[DFT (PBEsol)] Zn2STe (space group R3m), (11-20) surface, 6.1 Å film: electron affinity = 3.80 eV
[r2SCAN meta-GGA] (010) LaTaN2O surface (space group P21/m, No. 11), 5.8 Å film: electron affinity = 1.70 eV
[DFT (PBEsol)] MgZnGa2Al2O8 (space group Imm2): volume = 10.0 Å³/atom
[DFT (PBEsol)] TaNb2WCo12 (space group P3m1, No. 156): density of states within about 0.4 eV of the Fermi level = 0.986 states/eV per atom
[HSE06 hybrid DFT] Zr4C2NO (space group Cmmm, No. 65): calculated band gap = 0.00 eV
[r2SCAN+SOC] C11b Ti2Pd, Al_Ti, 1 in 18: substitution energy = -0.44 eV
[r2SCAN meta-GGA] (010) Ag2GeTe3 surface (space group Imm2, No. 44), 13.1 Å film: mean distance to the nearest neighbour = 2.641 Å, distance between the film's outermost nuclei = 11.14 Å, shortest distance between two atoms = 2.549 Å
[BEEF-vdW] (100) PdCuGa surface (space group I4mm, No. 107), 6.2 Å film: work function = 4.58 eV
[r2SCAN meta-GGA] TaWCo4 (space group P-3m1), (10-10) surface, 12.1 Å film (remark: doubtful: it includes the strain energy of another functional's geometry): surface energy = 3.08 J/m2
[HSE06 hybrid DFT] TiAg2 (space group P6/mmm): calculated band gap = 0.00 eV
[PET-MAD-S 1.6 (machine-learned potential)] Ba5Sr2Ca5 (space group C2/m, No. 12), Sc_Sr, 1 in 6: substitution energy = 1.28 eV
[r2SCAN meta-GGA] (101) Ba3Mg2 surface (space group P4/mmm, No. 123), 8.4 Å film: work function = 2.62 eV